Simulation summary

conversion of surface-bound cyclo[CH(O)CHCHCHCHCH] to cyclo[CCHCH(O)CHCHCH] by O adatoms, with OH* as co-product, on Ru(0001) by harmonic transition-state theory on rev-vdW-DF2 (remark: this method missed its lab check on barriers) => lg(kf/s⁻¹) at 200 °C, site-normalised, unit coverages -4.3, lg(kf/s⁻¹) at 300 °C, site-normalised, unit coverages -1.2, lg(kf/s⁻¹) at 400 °C, site-normalised, unit coverages 0.9, 300 °C reverse rate constant per site at unit coverages, log10(k/s⁻¹) 7.0
SiH3SiHSiH3* → SiH3SiH* + SiH3* on Ni/Si-terminated NiSi(111) by harmonic transition-state theory on rev-vdW-DF2 (remark: this method missed its lab check on barriers; an earlier saddle may be higher) => log₁₀ of the forward rate constant kf (s⁻¹) at 200 °C 7.6, log₁₀ of the forward rate constant kf (s⁻¹) at 300 °C 8.5, log₁₀ of the forward rate constant kf (s⁻¹) at 400 °C 9.1, 300 °C reverse rate constant per site at unit coverages, log10(k/s⁻¹) 3.7